Nb5Pb (Cmmm) ((010) in-plane biaxial strain of +0.5%) was studied in HSE06, where its calculated band-gap energy equals 0.00 eV.